| formula | symmetry | system | theory | HSE06+MBD-FI chain binding energy [meV/Å] |
|---|---|---|---|---|
| monoclinic TeBr | #12 | scheme: MBD-FI, parts: chains | HSE06+MBD-FI | 145 |
| monoclinic ZrCl₄ | #13 | scheme: MBD-FI, parts: chains | HSE06+MBD-FI | 93 |